formula & symmetry & system & functional & remark & result \\
\hline
ordered Sc$_{0.125}$Al$_{0.875}$N & #8 & $\mathrm{P_{Sc}}$ center, ordered alloy, under the most favorable growth conditions for the defect, Δμ_P = -0.12 eV and Δμ_Sc = -3.27 eV relative to the elemental phases & r2SCAN with HSE06 band edges & the host itself is unstable; the chemical potentials are unsure; not checked against measurements & formation energy in the +2 charge state with the Fermi level at the valence band maximum -6.18 eV; formation energy in the 0 charge state with the Fermi level at the valence band maximum 2.42 eV; formation energy with the Fermi level at midgap -0.84 eV \\
amorphous In-Zn oxide (In:Zn = 1:3) & - & Zn atom (bonded to 4 O and 1 H; to 4 O without the defect; 1.88 Å from the defect) at an O vacancy holding one H (charge -1; as H on metal; the missing O was bonded to 1 In and 3 Zn; nearest metals Zn at 1.5 Å, Zn at 1.7 Å, Zn at 1.8 Å, Zn at 2.6 Å and Zn at 2.9 Å) & r2SCAN & not checked against measurements; a learned potential made the glass; metals trap two of the electrons, and in HSE06 such forms are almost never as stable as charge +1; without the cell's charged background, about 0.2 eV higher per unit of positive charge; with the core hole its sign may differ & Zn 1s binding energy shift without final-state effects, relative to the Zn average in the defect-free film 0.14 eV; initial-state zinc 1s core-electron binding energy minus that of the same atom without the defect -0.03 eV \\
alpha-quartz silica & - & $\mathrm{As_{Si}}$-$\mathrm{H_{i}}$, lowest formation energy configuration for each q & DD-r2SCAN & the pair may not be bound; not checked against measurements & (0/−2) thermodynamic transition level above the valence band edge 8.80 eV; rate of change with pressure of E$_{T}$ − E$_{V}$ for the (0/-2) level 12 meV/GPa; pressure dependence of the (0/-2) level depth below E$_{C}$, d(E$_{C}$ − E$_{T}$)/dP 117 meV/GPa \\
SiH(NMe2)3 adsorbed on bare Co(0001) & - & coverage 1.19 per nm², reacted: split into SiC6H18N3 (on Co) and H (on Co), 1 Si-H bond opened & r2SCAN+rVV10 & this method missed its lab check; other products may be lower & reactive adsorption energy from the gas (negative if exothermic) -2.48 eV \\
IGZO & #10 & $\mathrm{Zn_{Ga}}$-$\mathrm{H_{i}}$, Ga and Zn ordered in rows, charge +1, spin 1/2, about C1 symmetry, nucleus: Zn with 4 O at 1.93 to 1.99 Å, 2.48 Å from the atom with the most spin & DD-PBE0 on HSE06 geometries & the isotropic part lacks core polarization & ⁶⁷Zn Fermi contact parameter a -22.2 MHz; ⁶⁷Zn anisotropic hyperfine constant b (A∥ = a + 2b) 2.73 MHz \\
Si(100)-(2×1):H surface (initially one H per dimer atom) with HF added at a coverage of 2.5 nm⁻² & - & recoil ejection of SiF3 from the surface, recoil group: whole SiF$_{3}$, direction: outward normal, surface attachment: 1 Si-Si bond, depth of group's Si below highest atom: 0.93 Å, cell: 1.18 nm², temperature: 0 K & r2SCAN & Bader's method divides the host's own bonds unreliably & QTAIM charge of the kicked Si atom prior to the kick 2.13 e; average net atomic charge (Bader) per Si atom bonded to it before the recoil is applied 0.13 e \\
Ru(0001), with a quarter layer of O in hcp hollows (2×2) & - & N atom (in NH2; bonded to 2 H, and to 2 Ru of the surface) of the adsorbed product of the step NH3 → NH2* + H* (NH3 dissociates at a bond to H), coverage 0.99 per nm² & r2SCAN+rVV10 & the product may have lower forms & length of the N–H bond 1.02 Å; closest N–Ru contact distance to the surface 2.07 Å; distance from N to the farthest surface Ru atom bonded to it 2.14 Å; vertical position with respect to the top non-H surface atom prior to adsorption 0.6 Å \\
amorphous Ga-Zn oxide (Ga:Zn = 1:5) & - & O atom (neighbours Ga at 1.84 Å (which has 3 O), Ga at 1.87 Å (4 O), Zn at 1.97 Å (4 O); 3.18 Å from the defect) at an O vacancy holding one H (charge 0; as H on metal; the missing O was bonded to 1 Ga and 2 Zn; nearest metals Zn at 1.8 Å, Zn at 2.1 Å, Zn at 2.7 Å, Zn at 2.8 Å and Ga at 2.8 Å) & HSE06 on r2SCAN geometries & not checked against measurements; a learned potential made the glass; the structure isn't a minimum in HSE06; this form is never the stable one in HSE06 & isotropic hyperfine interaction constant of the ¹⁷O nucleus -59.1 MHz; smallest-magnitude principal value of the ¹⁷O hyperfine tensor -42.2 MHz; principal ¹⁷O hyperfine coupling constant of intermediate magnitude -43.0 MHz; largest-magnitude principal value of the ¹⁷O hyperfine tensor -92.1 MHz \\
the gas-phase reaction Si(vinyl)(OMe)3 → SiH(OMe)3 + C2H2 & - & - & transition-state theory on CCSD(T)//PBE0-D3(BJ) & not checked against measurements & log10 k∞ (s⁻¹) at 200 °C -29.8; log10 k∞ (s⁻¹) at 300 °C -22.2; log10 k∞ (s⁻¹) at 400 °C -16.9 \\
thermal ALD of TaSi2 on Si-terminated TaSi2(10-12) from TaCp(CO)4, then SiCl4, then H2 & - & doses: 10 Pa for 2 s then 100 Pa for 10 s then 100 Pa for 10 s, with 5 s purges & a mean-field microkinetic model on rev-vdW-DF2 (worse than guessing on published processes) & this model missed its lab check; the model has no sink for the precursor's carbon, so any that stays limits growth; saturation is unsure, as dense layers rebuild the surface; no growth of TaSi2, with solid C favoured; that may be false, as this functional puts deposition too far uphill & net Si deposition per ALD cycle at 100 °C 0.00 atoms/nm²; net Ta deposition per ALD cycle at 100 °C 0.00 atoms/nm²; net Si deposition per ALD cycle at 400 °C 0.00 atoms/nm²; net Ta deposition per ALD cycle at 400 °C 0.00 atoms/nm² \\
bare monoclinic ZrO2(-111) & - & O atom (bonded to C, and to Zr of the surface) of intact adsorbed HCOOH, coverage 0.75 per nm² & r2SCAN on r2SCAN+rVV10 geometries & at best metastable, as a reacted form is lower & ground-state partial charge on O from Bader analysis -1.26 e; O Bader charge (core-hole state, incl. hole charge) -0.72 e; adsorbate's uptake of Bader electrons in response to core ionisation (overstates the charge transfer) 0.34 \\
W substituting for Si at the (113) twin boundary in C54 TiSi2 & - & one solute atom per 0.72 nm², with a the shortest axis and c the longest & RPBE & not checked against measurements; the fracture surfaces are metastable & Rice-Wang ΔW$_{sep}$ per solute, no solute migration to a better surface site after cleavage (< 0 embrittling) 1.01 eV \\
gas-phase reaction AuCl(PH3) → AuCl + PH3 & - & - & a collision-limit estimate on PBE0-D3(BJ) & not checked against measurements & log₁₀ of the upper-bound high-pressure-limit rate coefficient in s⁻¹ at 200 °C -8.5; log₁₀ of the upper-bound high-pressure-limit rate coefficient in s⁻¹ at 300 °C -4.0; log₁₀ of the upper-bound high-pressure-limit rate coefficient in s⁻¹ at 400 °C -0.8 \\
an isolated pair of neutral O and Au atoms & - & lowest electronic state found, classical scattering by the repulsive part of the potential, O striking Au at rest, by laboratory energy & scalar-relativistic r2SCAN & not checked against measurements & nuclear stopping cross section at 108 eV 45.0 eV Å²; nuclear stopping cross section at 324 eV 83.3 eV Å²; nuclear stopping cross section at 1081 eV 146 eV Å²; nuclear stopping cross section at 3244 eV 213 eV Å² \\
fcc-Rh(111)/C49-ZrSi$_{2}$(001) interface & - & listed bottom to top, common cell with 17:4 surface unit cells, peak strain 2.2%, successive crystals' close-packed directions rotated 11° & PBEsol & the same calculation in r2SCAN missed its lab check; an idealized interface & work of adhesion between lower rhodium and upper ZrSi$_{2}$ 4.08 J m-2 \\
free-standing (112)-oriented anatase TiO$_{2}$ film (I41/amd, 6 cation layers thick) & - & surface excess of 1 O per 29 Å² on each side, as peroxo species & HSE06 on r2SCAN+rVV10 geometries & not checked against measurements; the k-mesh can miss a band edge & ionization energy averaged over both surfaces 8.91 eV; electron affinity referenced to the mean vacuum level of the two surfaces 5.14 eV; calculated band-gap energy (counting any surface states) 3.8 eV \\